crystal	case	functional	remark	quadrupole coupling C_Q of ¹⁷O [MHz]	field-gradient asymmetry η
a-InGaZnO4 (cooling rate 3 K/ps)	O atom (bonded to 1 Ga and 2 Zn; 2.45 Å from the defect) at an O vacancy holding one H (charge -1; as H on metal; the missing O was bonded to 1 Ga and 3 Zn; nearest metals Zn at 2.0 Å, Ga at 2.0 Å, In at 2.1 Å, Zn at 2.8 Å and Ga at 2.9 Å)	r2SCAN	such values missed their lab check; a learned potential made the glass; metals trap two of the electrons, and in HSE06 such forms are almost never as stable as charge +1	4.71	0.43